| Crystal | Space group | Case | Functional | Result |
|---|---|---|---|---|
| BaTaO3 | Pm-3m | - | DFT (LDA) | bulk modulus 213 GPa |
| In3GaN4 | Pm | +1.6% uniaxial strain along [010], other dimensions held | DFT-PBEsol | mean distance to the nearest neighbour 2.060 Å; shortest distance from In to its first shell of neighbours 2.132 Å; longest distance from In to its first shell of neighbours 2.209 Å |